| formula | symmetry | case | theory | remark | result |
|---|---|---|---|---|---|
| Sr3CaO4 | Cmmm | interstitial O | r²SCAN with HSE06 band edges | - | ZPL for capture of a valence-band hole (initial charge state -2) 2.64 eV; lattice relaxation energy for hole capture by the -2 charge state 1.22 eV; average vibrational quantum for hole capture by a center of charge -2 38 meV; lower bound on the Huang–Rhys factor S for hole capture in charge state -2 31.8; classical barrier height E_b for nonradiative h⁺ capture at q = -2 0.41 eV; PL peak position for radiative hole capture by the -2 charge state 1.42 eV |
| Al4TiO8 | C2/m | Gd on Ti's site | r²SCAN with HSE06 band edges | further charges may be stable | 0–0 transition energy for electron capture starting from charge state 0 2.56 eV; reorganization energy for electron capture by the q = 0 defect 1.50 eV; mean phonon energy E_ph for capture of an electron by the 0 charge state 69 meV; HR factor S, lower limit (e⁻ capture, charge state 0) 21.9; classical barrier height E_b for radiationless electron capture at defect charge 0 0.19 eV; emission peak energy for radiative electron capture in charge state 0 1.06 eV |
| InAlSb2 | No. 122 | antisite Sb on the In sublattice | r²SCAN+rVV10 with HSE06 band edges | further charges may be stable | 0–0 transition energy for electron capture starting from charge state +1 0.67 eV; reorganization energy for electron capture by the q = +1 defect 0.11 eV; mean phonon energy E_ph for capture of an electron by the +1 charge state 24 meV; HR factor S, lower limit (e⁻ capture, charge state +1) 4.6; classical barrier height E_b for radiationless electron capture at defect charge +1 0.74 eV; emission peak energy for radiative electron capture in charge state +1 0.56 eV |
| YMgInS4 | Imma | Zn on In's site | r²SCAN with HSE06 band edges | - | 0–0 transition energy for electron capture starting from charge state 0 1.17 eV; reorganization energy for electron capture by the q = 0 defect 0.72 eV; mean phonon energy E_ph for capture of an electron by the 0 charge state 25 meV; HR factor S, lower limit (e⁻ capture, charge state 0) 28.7; classical barrier height E_b for radiationless electron capture at defect charge 0 0.07 eV |